DFT results

Mg4AlSbTe4 [I-4]; r2SCAN+rVV10; density 3.84 g/cm³; energy above competing phases 115 meV/atom; cohesive energy 3.14 eV/atom
LiY2Sc3Si2Te [I4/mmm]; DFT-r2SCAN; density 4.03 g/cm³; cohesive energy 4.53 eV/atom; states at Fermi level 0.492 per eV per atom
Ti3ReAl2 [P-3m1]; DFT-r2SCAN; density 6.86 g/cm³; energy above competing phases 42 meV/atom; cohesive energy 5.27 eV/atom; states at Fermi level 0.68 per eV per atom
Ta2Te3 [C2/m]; optB86b-vdW; density 9.44 g/cm³; energy above competing phases -11 meV/atom; states at Fermi level 0.48 per eV per atom
LaNiIn [P-62m]; DFT-r2SCAN; density 7.74 g/cm³; energy above competing phases 41 meV/atom; cohesive energy 4.16 eV/atom; states at Fermi level 0.94 per eV per atom
Re4MnIr5 [Pmma]; DFT-r2SCAN; density 20.61 g/cm³; energy above competing phases 13 meV/atom; cohesive energy 7.24 eV/atom; states at Fermi level 0.45 per eV per atom
ordered Cs0.5K0.5Ca3SiAs [P2/m]; DFT-r2SCAN; density 2.52 g/cm³; energy above competing phases 62 meV/atom; cohesive energy 3.18 eV/atom
Li2Al2W3TeO16 [P1]; DFT-r2SCAN; density 6.71 g/cm³; energy above competing phases 22 meV/atom; cohesive energy 5.76 eV/atom